First-principles data

Q: What does r2SCAN meta-GGA give for the rhombohedral AgF2Rb (10-10) surface (R-3m) (film 7.1 angstroms in thickness) (remark: doubtful: it includes the strain energy of another functional's geometry)?
A: The E_surf is 0.18 J/m².